Task: estimate the ωB97M-V/SMD//B3LYP-D4 result for the reaction H2O + Zr(OH)3(OSiF3) → SiF3(OH) + Zr(OH)4 in aqueous solution (in pure water, 1 M undissociated molecules, continuum solvation only) (remark: checked against only a few measurements).
Answer: Gibbs energy of reaction at 25 °C 25.9 kJ/mol and electronic energy of reaction 49.6 kJ/mol

Q: What does HSE06 hybrid DFT give for a defect pair of a Hf substitutional on Al and a Hf substitutional on Al in w-aluminum nitride (minimum-energy configuration at every charge state) (remark: the spin is unsure; it may have changed its form; not checked against measurements)?
A: The change in formation energy at -2% biaxial strain in the (001) plane (charge 0) is 902 meV.

Q: What does r²SCAN+rVV10 give for adsorbed Sb cluster of size n = 5 on Pt(111) (best structure from the search, no reaction with the substrate) (remark: this method missed its lab check; a larger cell may hold a lower, longer shape; the program warned about an electronic state)?
A: The binding energy per atom against isolated adatoms (positive if bound) is -0.48 eV, the energy to detach one atom as an isolated adatom is -0.69 eV, the binding energy per atom against free atoms (positive if bound) is 4.56 eV and the energy to split into adsorbed clusters of 3 and 2 atoms is -0.90 eV.

Task: estimate the ωB97X-D3(BJ) result for the gas-phase reaction MoOCl3 + HN(CH3)2 → MoO(N(CH3)2)Cl2 + HCl.
Answer: Mo-N distance (new bond in the first product) 1.88 Å, Mo-N Mayer bond order (new bond in the first product) 1.13, Hirshfeld charge on the Mo in the first product 0.73 e, H-Cl distance (new bond in the second product) 1.28 Å and H-Cl Mayer bond order (new bond in the second product) 0.99